Simulation summary

Q: What does r2SCAN give for Sb migration by the vacancy mechanism in TaSi2 (P6222) (on Si's site, paired with a vacancy of Si)?
A: The net atomic charge of Sb from Bader analysis, lowest-energy state is -0.41 e, the Sb magnetic moment in the lowest-energy configuration is 0 μB, the relaxation volume Ω_rel of the lowest-energy state is 7.1 Å^3, the minimum Sb-Ta distance in the ground state is 2.65 Å and the minimum Sb-Si distance in the ground state is 2.69 Å.

Task: estimate the r2SCAN result for migration of the Sb interstitial in tetragonal Ti2CN (I41/amd) (atomically ordered alloy).
Answer: net atomic charge of Sb from Bader analysis, lowest-energy state -0.35 e, Sb magnetic moment in the lowest-energy configuration 0 μB, relaxation volume Ω_rel of the lowest-energy state 28.5 Å^3, minimum Sb-C distance in the ground state 2.10 Å and minimum Sb-Ti distance in the ground state 2.41 Å

Q: What does r2SCAN give for Sb diffusion by exchange with a vacancy in hexagonal niobium nitride (P-6m2) (Nb-site substitutional–vacancy pair, vacancy also on the Nb site)?
A: The net atomic charge of Sb from Bader analysis, lowest-energy state is 1.13 e, the Sb magnetic moment in the lowest-energy configuration is 0 μB, the relaxation volume Ω_rel of the lowest-energy state is 0.8 Å^3 and the minimum Sb-N distance in the ground state is 2.20 Å.

Task: estimate the r2SCAN result for antisite Ga on the Sb sublattice in gallium antimonide (charge -2, atom: Sb with 4 Ga at 2.64 to 2.69 Å, 4.3 Å from the defect).
Answer: net Bader charge on Sb in the ground state -0.33 e and defect-induced change in the Bader charge on antimony -0.02 e

Q: What does r²SCAN on r²SCAN+rVV10 geometries give for a Sb atom (in C4H12N2Sb; bonded to 2 N, and to O of the surface) of the adsorbed product of the step O-H* + Sb(NMe2)3 → O-Sb(NMe2)2* + HNMe2 on hydroxylated (0001) surface of α-Al2O3 with a bridging OH density of 15.3 nm⁻² (0.73 nm⁻² coverage) (remark: the product may have lower forms)?
A: The net Bader charge of the antimony atom in the ground state is 1.76 e.

Task: estimate the r²SCAN on r²SCAN+rVV10 geometries result for a Sb atom (in C6H18ClSb2Si2; bonded to 2 Si and Sb) of the adsorbed product of the step O-SbCl2* + Sb(SiMe3)3 → O-SbCl(Sb(SiMe3)2)* + SiMe3Cl (earlier: SbCl3 binds at O-H and loses Cl as HCl) on α-cristobalite SiO2(101) with 4.9 single silanols per nm² (coverage 0.61 per nm²) (remark: the product may have lower forms; less sure, as electrons probably drifted into a level that the hole pulls down).
Answer: Bader charge of Sb with the core hole (hole charge included) -0.65 e and increase in the adsorbate's Bader electron population with the core hole (an overestimate of the charge transfer) 0.14

Task: estimate the r2SCAN result for migration of the Sb interstitial in hexagonal tantalum diboride (P6/mmm).
Answer: net atomic charge of Sb from Bader analysis, lowest-energy state -0.14 e, Sb magnetic moment in the lowest-energy configuration 0 μB, relaxation volume Ω_rel of the lowest-energy state 35.8 Å^3, minimum Sb-B distance in the ground state 2.39 Å and minimum Sb-Ta distance in the ground state 2.57 Å